Calculated properties

r2SCAN gives LaNi2Zn9 (No. 141) a Ni quadrupolar coupling constant CQ (absolute value) of 9.10 MHz and a highest nuclear quadrupole resonance frequency of nickel of 4.55 MHz.
r2SCAN+rVV10 predicts that C24H19NO5S (No. 1) has a S quadrupolar coupling constant CQ (absolute value) of 26.2 MHz and a highest nuclear quadrupole resonance frequency of sulfur of 13.4 MHz.
r2SCAN predicts that CsIn(HPO4)2 (P21/c) has an In quadrupolar coupling constant CQ (absolute value) of 52.9 MHz and a highest nuclear quadrupole resonance frequency of indium of 8.73 MHz.
r2SCAN gives Ca3IrAl3Ge2 (No. 189) an Al quadrupolar coupling constant CQ (absolute value) of 7.53 MHz, a highest nuclear quadrupole resonance frequency of aluminum of 2.15 MHz, an EFG Vzz (Ge) of -13.7 ×10²¹ V/m², a germanium electric field gradient (EFG) asymmetry parameter of 0.00, a Ge quadrupolar coupling constant CQ (absolute value) of 64.7 MHz and a highest nuclear quadrupole resonance frequency of germanium of 10.8 MHz.
r2SCAN gives MgGaAlO4 (No. 91) a Ga quadrupolar coupling constant CQ (absolute value) of 5.25 MHz, a highest nuclear quadrupole resonance frequency of gallium of 2.78 MHz, an EFG Vzz (Al) of -0.67 ×10²¹ V/m², an aluminum electric field gradient (EFG) asymmetry parameter of 0.85, an Al quadrupolar coupling constant CQ (absolute value) of 2.37 MHz and a highest nuclear quadrupole resonance frequency of aluminum of 0.642 MHz.
r2SCAN gives GaTi8N4 (I4/m) a N quadrupolar coupling constant CQ (absolute value) of 0.282 MHz and a highest nuclear quadrupole resonance frequency of nitrogen of 0.273 MHz.
r2SCAN predicts that CaLaRh2Al (No. 44) has a La quadrupolar coupling constant CQ (absolute value) of 43.5 MHz, a highest nuclear quadrupole resonance frequency of lanthanum of 9.32 MHz, an EFG Vzz (Rh) of -12.6 ×10²¹ V/m², a rhodium electric field gradient (EFG) asymmetry parameter of 0.55, an EFG Vzz (Al) of 3.92 ×10²¹ V/m² and an aluminum electric field gradient (EFG) asymmetry parameter of 0.39.
r2SCAN predicts that La6Ru2Zn (No. 12) has a Zn quadrupolar coupling constant CQ (absolute value) of 4.48 MHz and a highest nuclear quadrupole resonance frequency of zinc of 1.25 MHz.